DFT results

| compound | system | theory | remark | net areal density of Rh atoms added per cycle at 200 °C [atoms/nm²] | net areal density of Rh atoms added per cycle at 300 °C [atoms/nm²] | net areal density of Rh atoms added per cycle at 400 °C [atoms/nm²] |
|---|---|---|---|---|---|---|
| thermal ALD of rhodium films on the Rh(211) substrate by sequential exposures to [Rh(acac)3] and H2 | doses: 10 Pa for 2 s then 100 Pa for 10 s, with 5 s purges, acac: acetylacetonate | a mean-field microkinetic model on rev-vdW-DF2 (worse than guessing on published processes) | this model missed its lab check; every site acts as a step edge in the model; the model has no sink for the precursor's carbon, so any that stays limits growth; saturation is unsure, as dense layers rebuild the surface; self-limited growth | 0.26 | 0.93 | 0.84 |